Simulation summary

Co₃Ga₂Zn₂ (R3̄m) was studied in SOGGA (remark: doubtful: the average over energy may be far from the value at the Fermi level itself, and can even change the other way), where its DOS within ~0.2 eV of EF equals 0.809 states/eV per atom. Within HSE06 hybrid DFT, ZrAgAl (P-62m) is found to have a volume per atom of 18.7 A^3/atom. Within r2SCAN meta-GGA, Ta3W3Cr2 (Immm) (on the lattice of Ta3W3Mo2) is found to have a ⟨dNN⟩ of 2.673 Å and a mean bond length between the Cr site and its 8 nearest neighbours of 2.721 Å. Within HSE06 hybrid DFT, VFeAs₂ (Pmc2₁) is found to have a volume per atom of 15.2 A^3/atom. Ta₇Ru (Im3̄m) was studied in DFT (PBEsol), where its νH equals 0.389, its polycrystalline P-wave velocity equals 4.172 km/s, its shear sound speed (polycrystalline) equals 1.778 km/s and its θD from elastic constants equals 232.7 K. Within HSE06 hybrid DFT, Ag₆AsPO₈ (R3) ((101̄0) in-plane biaxial strain of -1.5%) is found to have a volume per atom of 14.2 A^3/atom. Sn2HgBi2 (I4/mmm) was studied in optB86b-vdW, where its ΔEf equals 0.10 eV atom⁻¹. IrSb (P63/mmc) was studied in DFT-LDA, where its volume per atom equals 18.8 A^3/atom. Hg₃Cd₃SSe₅ (P3m1) was studied in DFT (PBEsol), where its G_VRH equals 14.34 GPa, its aggregate Young's modulus Y (VRH) equals 39.43 GPa, its elastic constant C11 equals 72.59 GPa, its elastic constant C12 equals 45.61 GPa, its elastic constant C13 equals 38.22 GPa and its elastic constant C33 equals 84.04 GPa. Within MACE-MPA-0 (machine-learned potential), Sr₂UCu₂S₅ (C2/m) (+3% axial strain in the [001] direction) is found to have a ΔE vs. the undeformed cell of 3.581 meV per atom and a uniaxial tensile stress (negative in compression) of 1.706 GPa. Within r²SCAN+rVV10, antiferroelectric PbZrO₃ ((001) in-plane biaxial strain of +2%) is found to have a hole effective mass (harmonic mean over directions) of 0.700 m0. Within DFT-LDA, SO₂ (Aea2) is found to have an average electron effective mass of 2.52 m0.